DFT results

| compound | space group | system | theory | result |
|---|---|---|---|---|
| Ca-Pd-Ga compound CaPdGa | P21/c | +3% (100) biaxial strain | N12 | calculated band gap 0.00 eV |
| LaInS2 | R-3m | -3% biaxial strain in the (0001) plane | hybrid DFT (HSE06) | mean electron effective mass 0.93 electron masses |
| I | I4/mmm | at 2 GPa | GAM | density of states within about 0.2 eV of the Fermi level 0.494 states/eV per atom; mean Fermi velocity 12.30 10⁵ m/s |
| yttrium scandium thallium selenide (YScTl2Se4) | P2/m | - | vdW-DF-cx | formation energy -1.43 eV per atom |